Calculated properties

DFT-r2SCAN predicts that Ba2FeN2 (#139) has a theoretical band gap of 0.00 eV.
DFT-r2SCAN predicts that FeTa3N6 (#8) has a max. atomic moment of 3.47 μB, a saturation magnetic polarisation Js of 0.00 T and an energy advantage of parallel spin alignment over the best alternative arrangement of -248 meV per magnetic atom.
DFT-r2SCAN gives BaFe2GeSe6 (#130) a max. atomic moment of 3.48 μB, a saturation magnetic polarisation Js of 0.00 T and an energy advantage of parallel spin alignment over the best alternative arrangement of -316 meV per magnetic atom.
DFT-r2SCAN gives SrZrAs2 (#166) a cell volume per atom of 25.0 Å³/atom.